DFT results

Ge3Bi2Te6 [No. 8]
functional: r²SCAN+rVV10
electronic DOS in a window of about ±0.4 eV centered on the Fermi energy: 0.260 states/eV per atom

AlPd2Zr3 [No. 123], Hf substituting for Zr (next to 4 Al, 4 Pd and 4 Zr), sublattice concentration 1/12
functional: DFT-LDA
electronic DOS in a window of about ±0.4 eV centered on the Fermi energy: 0.902 states/eV per atom

Ni3AgAl4 [P4/mmm]
functional: DFT (PBEsol)
electronic DOS in a window of about ±0.4 eV centered on the Fermi energy: 0.356 states/eV per atom

SrNiGe2 [R-3m], neutral Sr vacancy, 32-atom cell
functional: r2SCAN meta-GGA
electronic DOS in a window of about ±0.4 eV centered on the Fermi energy: 0.387 states/eV per atom